{"formula": "LuThO3I", "sg": "P4/nmm, #129", "xc": "optB86b-vdW", "enthalpy of formation [eV per atom]": -3.4}
{"formula": "Ca2Rh3Sb", "sg": "R-3m, #166", "xc": "r2SCAN", "enthalpy of formation [eV per atom]": -0.7}
{"formula": "RbGaCl4", "sg": "Pnma, #62", "xc": "r²SCAN+rVV10", "enthalpy of formation [eV per atom]": -1.8}
{"formula": "LiYI3", "sg": "P6322, #182", "xc": "r²SCAN+rVV10", "enthalpy of formation [eV per atom]": -1.4}
{"formula": "LiPbCl3", "sg": "R3c", "xc": "r²SCAN+rVV10", "enthalpy of formation [eV per atom]": -1.7}
{"formula": "Ag2ZnTeI2", "sg": "P3m1, #156", "xc": "r²SCAN+rVV10", "enthalpy of formation [eV per atom]": -0.3}
{"formula": "alpha-SnS", "xc": "r²SCAN+rVV10", "enthalpy of formation [eV per atom]": -0.5, "experiment": "formation enthalpy = -100 kJ/mol (298 K)"}
{"formula": "ordered Zr0.25Ti0.75H", "sg": "Cmmm, #65", "xc": "PBEsol", "enthalpy of formation [eV per atom]": -0.4}
{"formula": "Li2ZnB2", "sg": "R-3m, #166", "xc": "r2SCAN", "enthalpy of formation [eV per atom]": -0.1}
{"formula": "NiZrVN2", "sg": "I4mm", "xc": "r2SCAN", "enthalpy of formation [eV per atom]": -1.1}
{"formula": "Li2BiSeBr3", "sg": "P3m1, #156", "xc": "r²SCAN+D4", "enthalpy of formation [eV per atom]": -1.2}
{"formula": "Nb5GaB2", "sg": "I4/mcm", "xc": "r2SCAN", "enthalpy of formation [eV per atom]": -0.6}
{"formula": "TiSnO4", "sg": "Cmmm, #65", "xc": "HSE06", "enthalpy of formation [eV per atom]": -2.4}
{"formula": "LiTiSiAs", "sg": "P4/nmm, #129", "xc": "r2SCAN", "enthalpy of formation [eV per atom]": -0.7}
{"formula": "Ra2BiNbO6", "sg": "R-3", "xc": "r2SCAN", "enthalpy of formation [eV per atom]": -2.6}
{"formula": "V3B4", "sg": "Immm, #71", "xc": "r2SCAN", "enthalpy of formation [eV per atom]": -0.9, "experiment": "formation enthalpy = -486.6 kJ/mol, or -0.72047 eV/atom (298 K)"}
{"formula": "Li2ZnIn2", "sg": "R-3m, #166", "xc": "r2SCAN", "enthalpy of formation [eV per atom]": -0.2}
{"formula": "PbGeS3", "sg": "Cc, #9", "xc": "r²SCAN+rVV10", "enthalpy of formation [eV per atom]": -0.5}
{"formula": "VSbO4", "sg": "C2/c, #15", "xc": "r2SCAN", "enthalpy of formation [eV per atom]": -2.0}
{"formula": "Ba2AgO2I2", "sg": "I4/mmm, #139", "xc": "r²SCAN+rVV10", "enthalpy of formation [eV per atom]": -1.9}
{"formula": "Li2HgGeO4", "sg": "I-42m, #121", "xc": "PBEsol", "enthalpy of formation [eV per atom]": -1.6}
{"formula": "KSrCeNbO6", "sg": "F-43m, #216", "xc": "r²SCAN+rVV10", "enthalpy of formation [eV per atom]": -3.1}
{"formula": "PdPt2Tl3", "sg": "Cmmm, #65", "xc": "r²SCAN+rVV10", "enthalpy of formation [eV per atom]": -0.2}
{"formula": "YAl3O6", "sg": "C2/m", "xc": "r2SCAN", "enthalpy of formation [eV per atom]": -3.4}